Simulation summary

AuCu₂Sn (space group Pmmn, no. 59), (001) facet
functional: DFT-PBEsol
surface energy per unit area: 0.85 J/m²

BaMgSb₂ (space group Pnma, no. 62), (410) facet
functional: r2SCAN+rVV10
surface energy per unit area: 0.58 J/m²